DFT results

Calculations on Cd-site Zr (Zr_Cd) in CdTe (charge +2, atom: Te with 1 Zr at 2.78 Å and 3 Cd at 2.98 Å, 2.8 Å from the defect) with r²SCAN ΔSCF (remark: such values missed their lab check, which had only other elements) yield a Te 3d core-level shift relative to the perfect crystal of 0.78 eV, a Te 3d initial-state CLS vs. defect-free bulk of 0.76 eV and a final-state relaxation contribution to the Te 3d BE shift from the perfect-lattice value of 0.02 eV.